Within r2SCAN+rVV10, a freestanding sheet of NbMoS$_4$ (niobium molybdenum sulfide) [Cm] (layer number N = 1) is found to have a vacuum work function of 6.19 eV.